crystal; space group; case; experiment; theory; remark; result
Hf₄Ti₂CN₅; P-3m1; -; -; PET-OMAD-S (machine-learned potential); -; lowest ω_opt(Γ) (< 0 if imaginary) 53.29 cm-1
KCoP₂O₇; P-1; -; -; PBE+U; -; max. atomic spin moment ms 3.090 μB
KLiNb2Se4; P-3m1; -; -; DFT-PBEsol; -; formation energy per atom -1.1 eV/atom
W₂SO₉; Cmmm; at 6 GPa; -; DFT-PBE; -; "unit-cell edge length a 7.200 angstrom; unit-cell parameter b 11.59 angstrom; lattice constant c 3.734 angstrom; crystallographic density Dx 5.797 g/cm³; average distance from each atom to its closest neighbor 1.763 angstrom; min. O–1NN distance 1.601 angstrom"
La3YO6; P3m1; -3% uniaxial strain along [1-100]; -; DFT-PBE; -; calculated bandgap 3.9 eV
chromium(III) chloride; -; ultrathin sheet; -; LDA+U; -; "harmonic mean of the directional hole effective masses 2.487 m0; max. atomic spin moment ms 2.909 μB"
nickeline (NiAs); P63/mmc; at 10 GPa; "NiAs (NiAs type (B8), P63/mmc) at ambient pressure: a = 3.62, c = 5.05 Å; NiAs (hexagonal, P63/mmc) at ambient pressure: density = 7.77 g/cm³ (298 K)"; DFT-PBE; -; "unit-cell edge length a 3.573 angstrom; lattice constant c 4.929 angstrom; crystallographic density Dx 8.144 g/cm³; average distance from each atom to its closest neighbor 2.403 angstrom; min. As–1NN distance 2.403 angstrom; longest As bond length in the first coordination shell 2.403 angstrom"
NbW₂MoSe₈; P3m1; -; -; DFT-PBEsol; -; density of states N(E) averaged over approximately EF ± 0.4 eV 0.218 states/eV per atom
TiMoAlC; P-6m2; -; -; PET-OMAD-S (machine-learned potential); -; formation energy per atom -0.6 eV/atom
Ag₃AsO₃; R3c; (0001) plane strained biaxially by -1%; -; AM05; -; harmonic mean of the directional hole effective masses 1.158 m0
GeSiO4; P63; at 9 GPa; -; PBE0@PBE; -; calculated direct band gap 7.309 eV
cubic strontium titanate; Pm-3m; -; band gap = 3.2 eV (cubic perovskite); DFT (LDA); -; calculated bandgap 1.9 eV
LiFe₆Ge₃Si; R3m; -2.4% strain applied along the [0001] axis; -; DFT-PBEsol; -; "density of states N(E) averaged over approximately EF ± 0.4 eV 0.782 states/eV per atom; spin polarization P close to the Fermi level -43.33 %; max. atomic spin moment ms 1.768 μB"
TiReTe₄; P-6m2; at 4 GPa; -; rev-vdW-DF2; -; density of states N(E) averaged over approximately EF ± 0.2 eV 0.796 states/eV per atom
Hf2TiSiO8; I-4m2; +2.4% uniaxial strain along [110], other dimensions held; -; PET-OMat-S (machine-learned potential); -; "strain energy per atom 5.522 meV atom⁻¹; uniaxial stress (+ tensile, − compressive) 6.170 GPa"
PbRu3O8; C2/m; -2% uniaxial strain along [001]; -; DFT-PBE; -; "density of states N(E) averaged over approximately EF ± 0.4 eV 0.620 states/eV per atom; strain energy per atom 1.335 meV atom⁻¹; uniaxial stress (+ tensile, − compressive) -1.847 GPa"
PbGeTi2O6; P4/mmm; -; -; DFT-PBE; doubtful; electron effective mass 0.62 m0
Rb2LiOs2O6; R-3; -; -; rSCAN; -; calculated bandgap 0.0 eV
BN; Fmm2; -1.2% biaxial strain in the (010) plane; -; DFT (LDA); -; lowest ω_opt(Γ) (< 0 if imaginary) 719.0 cm-1
BaSrZr₂O₆; Imm2; (010) plane strained biaxially by -2%; -; DFT-PBEsol; -; atomic volume 14 Å³ per atom
cristobalite-like boron arsenate; -; uniaxial strain ∥ [110]: +3%, transverse dimensions constant; -; DFT-PBE; without LO-TO splitting; ω_max(Γ) 925 cm-1
In₂TeSe; Cm; -; -; DFT (LDA); doubtful: it includes the strain energy of another functional's geometry; energy measured from that of the Cm ordering with an unlike-pair fraction of 48% 4.258 meV atom⁻¹
ZrTaNb2N4; P3m1; -; -; AM05; doubtful: it includes the strain energy of another functional's geometry; formation energy per atom -1.4 eV/atom
W₃NbS₄Te₄; Pm; -; -; LAK; -; calculated bandgap 0.0 eV